formula  symmetry  system  functional  result
InGaZnO4  P2/m  vacancy of Zn next to interstitial H, Ga and Zn ordered in rows, charge -1, Cs symmetry, local vibrational mode: the highest of 3, mainly a stretch of O-H  r²SCAN  anharmonic fundamental frequency in the independent-mode approximation 3344 cm-1; anharmonic first-overtone frequency 6495 cm-1; anharmonic fundamental wavenumber with deuterium substituted for hydrogen 2472 cm-1; frequency ratio r = ω_H/ωD including anharmonicity 1.353; relative anharmonic correction to the harmonic frequency -5.3 %
h-BN  -  H-Si pair (Hᵢ–Si(B)), at the measured lattice, charge 0, C3v symmetry, local vibrational mode: the only one, mainly a stretch of Si-H  r²SCAN  anharmonic fundamental frequency in the independent-mode approximation 2490 cm-1; anharmonic first-overtone frequency 4938 cm-1; anharmonic fundamental wavenumber with deuterium substituted for hydrogen 1795 cm-1; frequency ratio r = ω_H/ωD including anharmonicity 1.387; relative anharmonic correction to the harmonic frequency -1.8 %
β-Ga₂O₃  C2/m  H-vacancy pair (Hᵢ–Vac(Ga)), charge -1, at a 4-fold site of Ga, Cs symmetry, local vibrational mode: the highest of 2, mainly a stretch of O-H  r²SCAN  anharmonic fundamental frequency in the independent-mode approximation 3391 cm-1; anharmonic first-overtone frequency 6584 cm-1; anharmonic fundamental wavenumber with deuterium substituted for hydrogen 2507 cm-1; frequency ratio r = ω_H/ωD including anharmonicity 1.353; relative anharmonic correction to the harmonic frequency -5.2 %
diamond cubic Si  Fd-3m  Pt on Si's site next to interstitial H, charge 0, Cs symmetry, local vibrational mode: the highest of 3, mainly a stretch of Pt-H  r²SCAN  anharmonic fundamental frequency in the independent-mode approximation 1890 cm-1; anharmonic first-overtone frequency 3679 cm-1; anharmonic fundamental wavenumber with deuterium substituted for hydrogen 1360 cm-1; frequency ratio r = ω_H/ωD including anharmonicity 1.389; relative anharmonic correction to the harmonic frequency -5.0 %
θ-Al2O3  C2/m  interstitial H next to interstitial H, charge 0, Cs symmetry, local vibrational mode: the highest of 5, mainly a stretch of H-H  r²SCAN  anharmonic fundamental frequency in the independent-mode approximation 4208 cm-1; anharmonic first-overtone frequency 8214 cm-1; anharmonic fundamental wavenumber with deuterium substituted for both hydrogen atoms 3020 cm-1; frequency ratio r = ω_H/ωD including anharmonicity 1.393; relative anharmonic correction to the harmonic frequency -4.6 %
monoclinic ZrO₂  P2₁/c  H-N pair (Hᵢ–N(O)), charge 0, at a 3-fold site of O, C1 symmetry, local vibrational mode: the highest of 2, mainly a stretch of N-H  r²SCAN  anharmonic fundamental frequency in the independent-mode approximation 3241 cm-1; anharmonic first-overtone frequency 6338 cm-1; anharmonic fundamental wavenumber with deuterium substituted for hydrogen 2390 cm-1; frequency ratio r = ω_H/ωD including anharmonicity 1.356; relative anharmonic correction to the harmonic frequency -4.2 %
wurtzite AlN  P6₃mc  N-H pair (Nᵢ–Hᵢ), charge 0, C1 symmetry, local vibrational mode: the highest of 4, mainly a stretch of N-H  r²SCAN  anharmonic fundamental frequency in the independent-mode approximation 3117 cm-1; anharmonic first-overtone frequency 6058 cm-1; anharmonic fundamental wavenumber with deuterium substituted for hydrogen 2308 cm-1; frequency ratio r = ω_H/ωD including anharmonicity 1.350; relative anharmonic correction to the harmonic frequency -5.3 %
monoclinic HfO₂  P2₁/c  H-Al pair (Hᵢ–Al(Hf)), charge 0, C1 symmetry, local vibrational mode: the highest of 2, mainly a stretch of O-H  r²SCAN  anharmonic fundamental frequency in the independent-mode approximation 3458 cm-1; anharmonic first-overtone frequency 6745 cm-1; anharmonic fundamental wavenumber with deuterium substituted for hydrogen 2546 cm-1; frequency ratio r = ω_H/ωD including anharmonicity 1.358; relative anharmonic correction to the harmonic frequency -4.5 %